DFT results

Zr3RuRh2Ga3 [P-62m] by r2SCAN → mean Bader charge (Zr) 1.59 e, mean Bader charge (Ru) -1.10 e, mean Bader charge (Rh) -1.58 e, mean Bader charge (Ga) -0.17 e
Mg4IrPt3 [P4/mmm] by r2SCAN → interband ε2 (0.5 eV) 96, interband ε2 (0.75 eV) 56, interband ε2 (1 eV) 42, interband ε2 (1.25 eV) 32, interband ε2 (1.5 eV) 23, interband ε2 (2 eV) 15